Calculated properties

compound & space group & system & method & remark & result \\
\hline
diamond (carbon) & - & single vacancy, charge +1, spin 1/2, about C2v symmetry, nucleus: C with 4 C at 1.54 to 1.56 Å, 2.42 Å from the atom with the most spin, mean of 4 alike & DD-PBE0 on HSE06 geometries & - & isotropic ¹³C hyperfine coupling a 23.5 MHz; axial ¹³C hyperfine coupling b (A∥ = a + 2b) 3.67 MHz; net spin on the atom (in its Voronoi cell) 0.028 electrons \\
reaction ZrCl(g) → Zr(g) + Cl(g) & - & - & PBE0-D3(BJ)//ωB97X-D3(BJ) & not checked against measurements; a ground state's spin is unsure; an atom's spin-orbit lowering may be too small & bond dissociation energy at 0 K 5.01 eV \\
adsorbate-free Ru(0001) & - & C atom (in C10H9Ru; bonded to H, 2 C and Ru, and to Ru of the surface; one of 2 alike) of the adsorbed product of the step RuCp2 → C10H9Ru* + H* (RuCp2 dissociates at a C-H bond of a ring), coverage 0.99 × 10¹⁴ cm⁻² & PBEsol ΔSCF on r2SCAN+rVV10 geometries & its lab check passed, but had no case like this; the product may have lower forms & core-level C 1s binding energy (from the Fermi level, calibrated to one measured line) 284.58 eV \\
a-InGaZnO (In:Ga:Zn = 1:1:2) & - & O atom (bonded to 1 In, 1 Ga and 2 Zn; 3.71 Å from the defect) at interstitial H (charge -1; as H on metal; nearest metals Zn at 1.7 Å, Zn at 1.7 Å, Zn at 2.7 Å, In at 2.9 Å and Zn at 3.0 Å) & r2SCAN & such values missed their lab check; a learned potential made the glass; usually not the lowest form at this charge & quadrupole coupling C_Q of ¹⁷O -2.30 MHz; field-gradient asymmetry η 0.26 \\
SiN:H (Si-rich, amorphous, H content 13 at.%, model Si52N56H16) & - & reaction Si-N + NH3 → Si-NH2 + H-N of one molecule with one Si-N bond, at one 1.78 Å bond picked for a low transition state, with the attacked Si bonded to 3 N and 1 Si, and the leaving N to 3 Si at angles of 103° and 113° to the bond, at the transition state & r2SCAN+rVV10 & the glass is a bond-switching model & imaginary wavenumber with the rest of the glass held still 978 cm-1; distance from the attacked Si to the leaving N 2.39 Å; distance from the attacked Si to the molecule's N 1.83 Å; distance from the molecule's N to the transferred H 1.25 Å; distance from the leaving N to the transferred H 1.29 Å \\
the gas-phase reaction CoCp(CO)2 + SiCl(OSiH3)3 → CoCl(CO)2 + Si(OSiH3)3(cyclo[CHCHCHCHCH]) & - & second reactant: a molecular model of a chloride; surface modeled: silica & PBE0-D3(BJ)//ωB97X-D3(BJ) & not checked against measurements & activation enthalpy at 298 K (from separated reactants, singlet path) 174.2 kJ/mol \\
(010)-oriented freestanding β-Ga2O3 (C2/m) film 10 cation layers thick & - & orientation given for a 12.2 × 3.0 × 5.8 Å bulk cell, each surface carrying 2 adsorbed H2O per 69 Å² & r2SCAN on r2SCAN+rVV10 geometries & not checked against measurements & energy relative to the bulk β (C2/m) phase and free H2O at 0 K 158.2 meV per cation \\
Cu2O(100) surface bearing 5.6 bridging OH groups per nm², representing the native oxide of copper & - & bis(ethylcyclopentadienyl)ruthenium adsorbed on a full inhibitor layer of ethanol (bound by EtOH + OH* → C2H5O* + H2O; 5.6 per nm²), cell footprint 1.43 nm² & r2SCAN+rVV10 & not checked against measurements & molecular adsorption energy (negative if bound) -0.56 eV \\
one F atom replacing one O atom in amorphous In-Zn oxide (In:Zn atomic ratio 2:1) & - & - & HSE06 & a learned potential made the glass; not checked against measurements & standard deviation over sites of the reaction energy of filling the O vacancy (from ½F2, charge +2 when empty and +1 when filled, Fermi level at the conduction band minimum) 0.59 eV \\
α-cristobalite SiO2(101) with 4.9 single silanols per nm² & - & O atom (in C9H17N2O3Zr; bonded to 2 O) of the adsorbed product of the step O-Zr(C5H5)(NMe2)2* + O3 → O-Zr(C5H5)(NMe2)(NMeCH2-OOOH)* (earlier: ZrCp(NMe2)3 binds at O-H and loses NMe2 as HNMe2), coverage 0.61 per nm² & PBEsol ΔSCF on r2SCAN+rVV10 geometries & its lab check passed, but had no case like this; the product may have lower forms; less sure, as electrons probably drifted into a level that the hole pulls down & core-level O 1s binding energy (from the vacuum level of the adsorbate-free surface, calibrated to one measured line) 540.43 eV; core-level O 1s binding-energy shift (relative to the substrate's own line) 2.49 eV \\
ruthenium aluminide (RuAl) & Pm-3m & P trapped at a vacancy of Ru & r2SCAN & not checked against measurements & log10 of the vacancies per host atom needed to trap half of the P (100 °C) -66.7; log10 of the vacancies per host atom needed to trap half of the P (400 °C) -37.6; log10 of the vacancies per host atom needed to trap half of the P (800 °C) -24.1 \\
the fourth transition state in the aqueous cleavage of the Si-O bond of Si(OH)2-O in the ring Si(OH)2O(Si(OH)2O)3 (a cluster model of SiO2) by HF & - & 3 further explicit waters, etchant at 1 mol/L, associative path; at this point: Si-O breaks & B3LYP-D4/C-PCM & - & Si-O distance (bond to the leaving group) 2.242 Å; magnitude of the imaginary frequency 115 cm-1 \\
CF3CHCHC(CF3)O* → CF3CCHC(CF3)O* + H* on the Al-terminated θ-CuAl2(001) surface & - & - & harmonic transition-state theory on optB88-vdW//rev-vdW-DF2 & the same calculation in rev-vdW-DF2 missed its lab check on barriers & log10 of the forward rate constant in s⁻¹ (200 °C) -0.5; log10 of the forward rate constant in s⁻¹ (300 °C) 2.0; log10 of the forward rate constant in s⁻¹ (400 °C) 3.8; log10 of the reaction probability per collision from the gas (300 °C) 0.0 \\
amorphous In-Ga-Zn oxide (In:Ga:Zn = 2:1:3) & - & O atom (bonded to 3 In and 1 Zn; 2.66 Å from the defect) at an O vacancy (charge +2; the missing O was bonded to 2 In and 1 Zn; nearest metals Zn at 2.1 Å, In at 2.2 Å, In at 2.3 Å, In at 3.3 Å and Zn at 3.5 Å) & HSE06 on r2SCAN geometries & such values missed their lab check; a learned potential made the glass & quadrupole coupling C_Q of ¹⁷O -2.15 MHz \\
otherwise clean Si(001)-2×1, with its top layer of Ge & - & reaction SiH2* → SiH* + H* (decomposition of an adsorbed fragment; the group's H moves to a surface Ge atom that is bonded to its site) bridging neighbouring atoms of two dimers in one row (Ge and Ge), 2.36 nm² cell & r2SCAN+rVV10 & the reference surface relaxed to a lower form & H-Ge distance at the transition state (a bond that the reaction forms) 1.69 Å; Si-H distance at the transition state (a bond that the reaction breaks) 2.02 Å; lower bound on the transition state's imaginary frequency 571 cm-1 \\
gas-phase dissociative ionization e⁻ + Ni(CNMe) → Ni⁺ + CNMe + 2 e⁻ & - & CNMe: methyl isocyanide & r2SCAN-D4//ωB97X-D3(BJ) & not checked against measurements & thermochemical threshold energy at 0 K 10.20 eV \\
amorphous In-Ga-Zn oxide (In:Ga:Zn = 3:1:1) & - & In atom (bonded to 6 O; 3.11 Å from the defect) at interstitial H (charge -1; as a hydroxyl; nearest metals In at 2.5 Å, Zn at 2.7 Å, In at 2.7 Å, In at 2.8 Å and Zn at 3.1 Å) & r2SCAN & not checked against measurements; a learned potential made the glass; it may ionize in a larger cell; metals trap two of the electrons, and in HSE06 such forms are almost never as stable as charge +1; without the cell's charged background, about 0.2 eV higher per unit of positive charge; with the core hole its sign may differ & initial-state In 1s binding-energy shift (relative to its element's mean in the defect-free film) -0.21 eV; initial-state In 1s binding-energy shift (relative to the same atom without the defect) -0.20 eV \\
Cl-covered Si(001)-2×1 & - & reaction BH3(g) + Cl* → BH2* + HCl(g) (exchange with a surface group; the two bonds swap partners) at a surface Si atom, 2.36 nm² cell & HSE06-D3(BJ)//r2SCAN+rVV10 & its k-points omit Γ, so the gap may be too wide & computed gap of the thin slab with its surface states (before the step) 2.29 eV; highest occupied level of the slab (before the step, relative to vacuum) -6.68 eV; lowest unoccupied level of the slab (before the step, relative to vacuum) -4.40 eV; computed gap of the thin slab with its surface states (at the transition state) 2.26 eV; computed gap of the thin slab with its surface states (after the step, with any gaseous product gone) 2.29 eV; highest occupied level of the slab (after the step, with any gaseous product gone, relative to vacuum) -6.62 eV \\
Ca/Ti co-substituted wurtzite AlN with cation-site fractions of 4.17% Ca and 4.17% Ti & - & zero external stress, single Al44Ca2Ti2N48 SQS cell, concerted ferroelectric switching via layered hexagonal geometry & LDA & not checked against measurements & switching barrier 165.6 meV per formula unit; energy of the reversed state relative to the start, with the dopants left in place 4.9 meV per formula unit; spontaneous polarization (half the charge switched along c) 131.8 μC/cm² \\
fluorine-passivated α-Al2O3(0001) with 10.2 fluorine atoms per nm² & - & reaction Al* + 3 F* + 2 SiI4(g) → Al vacancy + AlFI2(g) + 2 SiFI3(g) at a top Al atom (originally bonded to 3 F and 3 O), after surface restructuring, in a cell of 1.37 nm² & rev-vdW-DF2//r2SCAN+rVV10 & r2SCAN+rVV10 missed its lab check on which materials etch; the starting site has a lower form; the surface has many rebuilt forms, and lower ones may exist & overall reaction energy per atom removed 3.71 eV \\
gaseous TaF4(NH2)⁻ & - & doublet, anion of: amidotetrafluorotantalum & ωB97X-D3(BJ) & - & zero-point energy 0.884 eV; lowest harmonic wavenumber 23 cm-1; highest harmonic wavenumber 3623 cm-1 \\
solid Ga(BH4)(Me)2 & - & crystallizing as discrete molecules in P212121, with Z = 4 for the primitive cell & rev-vdW-DF2 & - & mean Ga-C bond length 1.952 Å; mean Ga-B bond length 2.295 Å; shortest intermolecular C-B contact 3.44 Å; shortest intermolecular C-H contact 2.94 Å; shortest intermolecular H-H contact 2.38 Å; shortest intermolecular Ga-B contact 3.34 Å \\
elementary step HCOOH* → HCO* + OH* on Mo(110) at an F precoverage of 7.1 nm⁻² & - & 1.12 nm² of surface per periodic cell & rev-vdW-DF2 & this method missed its lab check on clean surfaces' barriers; the barrier may be too high, as the path starts above the reactants' lowest state; the layer rearranges into a higher form than its reference, and a lower one may exist & energy of the transition state less that on the clean surface, both relative to the gas 0.56 eV \\
the Σ85 (760)[001] symmetric tilt grain boundary in fcc Al & - & - & r2SCAN & this method missed its lab check & grain boundary energy 0.378 J/m²; excess volume per area 0.17 Å \\